{"compound": "(001) FeSi-type chromium monogermanide surface", "system": "film thickness 7.1 Å", "method": "SevenNet-0 (machine-learned potential)", "surface formation energy [J/m2]": 1.14}
{"compound": "(110) cubic Mg-Zr-Pd-Ag compound MgZrPdAg surface", "space_group": "F-43m", "system": "film thickness 9.3 Å", "method": "DFT (r2SCAN)", "surface formation energy [J/m2]": 1.32}
{"compound": "(001) monoclinic Co-Ni compound Co5Ni2 surface", "space_group": "C2/m", "system": "film thickness 16.2 Å", "method": "r2SCAN+rVV10", "remark": "doubtful: it includes the strain energy of another functional's geometry", "surface formation energy [J/m2]": 3.01}
{"compound": "(001) orthorhombic Sc-Hf-Ni compound ScHfNi surface", "space_group": "Pnma", "system": "film thickness 3.8 Å", "method": "PET-OMat-S (machine-learned potential)", "surface formation energy [J/m2]": 1.37}
{"compound": "MnFe2Ni3", "space_group": "C2/m", "system": "(100) surface, 3.7 Å film", "method": "DFT (LDA)", "remark": "doubtful: it includes the strain energy of another functional's geometry", "surface formation energy [J/m2]": 3.04}
{"compound": "(110) tetragonal aluminum surface", "space_group": "I4/mmm", "system": "film thickness 16.0 Å", "observed": "Al (fcc, Fm-3m): mean surface energy 1.14 J/m²", "method": "PET-OMAD-S (machine-learned potential)", "remark": "doubtful", "surface formation energy [J/m2]": 1.07}
{"compound": "HfTiPdCu", "space_group": "P4mm", "system": "(110) surface, 6.8 Å film", "method": "DFT (r2SCAN)", "surface formation energy [J/m2]": 1.83}
{"compound": "(100) tetragonal NpOSe surface", "space_group": "P4/nmm", "system": "film thickness 9.5 Å", "method": "DFT (PBEsol)", "surface formation energy [J/m2]": 1.08}
{"compound": "(110) tetragonal TaWGe2Si2 surface", "space_group": "P4/mmm", "system": "film thickness 9.3 Å", "method": "HSE12s+SOC", "remark": "doubtful: it includes the strain energy of another functional's geometry", "surface formation energy [J/m2]": 2.20}
{"compound": "(11-20) hexagonal Nb4AlSiC2 surface", "space_group": "P-6m2", "system": "film thickness 4.7 Å", "method": "MACE-MPA-0 (machine-learned potential)", "surface formation energy [J/m2]": 2.32}
{"compound": "MgY2Cu2", "space_group": "P4/mbm", "system": "(100) surface, 7.6 Å film", "method": "r2SCAN+SOC", "surface formation energy [J/m2]": 1.32}
{"compound": "Ca6ZnGa", "space_group": "I4/mmm", "system": "(100) surface, 5.2 Å film", "method": "DFT (r2SCAN)", "surface formation energy [J/m2]": 0.57}
{"compound": "tetragonal yttrium indium selenide (Y4InSe3)", "space_group": "I4/mmm", "system": "(100) facet, film thickness 8.7 Å", "method": "DFT (PBEsol)", "surface formation energy [J/m2]": 0.68}
{"compound": "(010) monoclinic In2AlBSb4 surface", "space_group": "Cm", "system": "film thickness 4.3 Å", "method": "DFT (PBEsol)", "surface formation energy [J/m2]": 0.36}
{"compound": "(100) orthorhombic Ti-Ga compound Ti3Ga surface", "space_group": "Pmmn", "system": "film thickness 6.9 Å", "method": "r2SCAN+rVV10", "surface formation energy [J/m2]": 2.27}
{"compound": "LaPTe", "space_group": "Pnma", "system": "(010) surface, 6.0 Å film", "method": "DFT (r2SCAN)", "surface formation energy [J/m2]": 0.91}
{"compound": "tetragonal lead telluride (PbTe3)", "space_group": "P4/nmm", "system": "(100) facet, film thickness 11.2 Å", "method": "hybrid DFT (HSE06)", "remark": "doubtful: it includes the strain energy of another functional's geometry", "surface formation energy [J/m2]": 0.19}
{"compound": "(11-20) rhombohedral Co-Zn compound Co3Zn surface", "space_group": "R-3m", "system": "film thickness 3.8 Å", "method": "DFT (PBEsol)", "surface formation energy [J/m2]": 2.40}
{"compound": "Li2CaBr4", "space_group": "C2/m", "system": "(110) surface, 16.2 Å film", "method": "PET-MAD-S 1.6 (machine-learned potential)", "surface formation energy [J/m2]": 0.26}
{"compound": "(101) tetragonal BaGaSbF surface", "space_group": "P4/nmm", "system": "film thickness 8.3 Å", "method": "r2SCAN+SOC", "surface formation energy [J/m2]": 0.33}
{"compound": "(110) orthorhombic Ca-Zn-In compound CaZnIn4 surface", "space_group": "Cmcm", "system": "film thickness 13.0 Å", "method": "DFT (LDA)", "remark": "doubtful: it includes the strain energy of another functional's geometry", "surface formation energy [J/m2]": 0.80}
{"compound": "(100) orthorhombic Ag-Sn compound Ag5Sn surface", "space_group": "Cmmm", "system": "film thickness 4.2 Å", "method": "DFT (r2SCAN)", "surface formation energy [J/m2]": 0.88}
{"compound": "(110) orthorhombic Ba-Hg compound BaHg2 surface", "space_group": "Imma", "system": "film thickness 8.6 Å", "method": "BEEF-vdW", "remark": "doubtful: it includes the strain energy of another functional's geometry", "surface formation energy [J/m2]": 0.45}
{"compound": "(001) monoclinic lanthanum orthoantimonate surface", "space_group": "C2/c", "system": "film thickness 4.1 Å", "method": "optB88-vdW", "remark": "doubtful: it includes the strain energy of another functional's geometry", "surface formation energy [J/m2]": 0.90}